DFT results

In₂NiSr (Cmcm) | r2SCAN meta-GGA | density: 6.64 g/cm³ | cohesive energy: 3.23 eV/atom | states at Fermi level: 0.468 per eV per atom